DFT results

| crystal | system | theory | remark | VBM depth below vacuum [eV] |
|---|---|---|---|---|
| GeO | sheet | HSE06@PBE | - | 6.23 |
| GeSe | sheet, -2% biaxial strain in its plane | PBE | doubtful: the k-points may have missed a band edge, or a crossing of bands | 4.26 |
| GaTe | sheet, +0.75% biaxial strain in its plane | LDA | - | 5.49 |
| WMoS2Te2 | sheet, +2% biaxial strain in its plane | SCAN | - | 5.33 |
| GeBiSbTe4 | sheet, -2% biaxial strain in its plane | WC | doubtful | 4.49 |
| GeAsSe | sheet, +2% uniaxial strain in its plane, at right angles to a shortest lattice vector | PBEsol | - | 5.69 |
| copper fluoride (CuF2) | sheet, -1.2% biaxial strain in its plane | HSEsol | - | 9.87 |
| SnPtS4 | sheet, +2% uniaxial strain along a shortest lattice vector | PBEsol | - | 6.16 |
| GeSnO2 | sheet | r2SCAN+rVV10 | doubtful | 5.52 |
| ZrPtS2Se2 | sheet, +3% uniaxial strain along a shortest lattice vector | WC | doubtful | 5.92 |
| SnZn3S2Se2 | sheet | PBE | doubtful | 4.89 |
| MoSSe | sheet, +0.75% uniaxial strain in its plane, at right angles to a shortest lattice vector | PBE | doubtful | 5.98 |
| SnSeTe | sheet, +3.6% biaxial strain in its plane | PW91 | doubtful | 5.47 |
| Ga2SeS | sheet, +0.5% biaxial strain in its plane | r2SCAN | doubtful | 6.34 |
| SnSb2Te4 | sheet, +1.2% biaxial strain in its plane | HSE06 | - | 5.26 |
| GeSb2Te4 | sheet | PBEsol | doubtful | 4.56 |